β-ZrF4 (100) surface, top Zr atom (originally bonded to 6 F) carrying 1 PMe3, 1.54 nm² surface cell | r2SCAN+rVV10 | Bader partial charge on the zirconium atom: 2.78 e | Q_Bader(ligands, total): 0.27 e | displacement of the Zr atom away from the surface: 0.06 Å | smallest bond length linking the zirconium atom to the surface: 2.08 Å | remaining back-bond count of the Zr atom to the surface: 5
ZrF4 in the amorphous phase, top Zr atom (originally bonded to 6 F) carrying 3 Cl (the surface has 3 F fewer), 1.39 nm² surface cell | r2SCAN+rVV10 (remark: a state may be metastable; one site of one small amorphous model) | Bader partial charge on the zirconium atom: 2.67 e | Q_Bader(ligands, total): -1.78 e | displacement of the Zr atom away from the surface: 0.01 Å | smallest bond length linking the zirconium atom to the surface: 2.07 Å | remaining back-bond count of the Zr atom to the surface: 4
fluorinated (-111)-oriented slab of monoclinic ZrO2 with 18.0 × 10¹⁴ fluorine atoms per cm², top Zr atom (originally bonded to already come out onto the surface, 6.4 Å from its site, and has 6 F) carrying 4 Br (the surface has 4 F fewer), surface: rebuilt, cell area: 1.33 nm² | r2SCAN+rVV10 (remark: a state may be metastable; includes a rearrangement of the surface; the surface has many rebuilt forms, and lower ones may exist; the surface is metastable, as it has a lower form) | Bader partial charge on the zirconium atom: 2.38 e | Q_Bader(ligands, total): -2.19 e | displacement of the Zr atom away from the surface: 0.35 Å | smallest bond length linking the zirconium atom to the surface: 2.16 Å | remaining back-bond count of the Zr atom to the surface: 2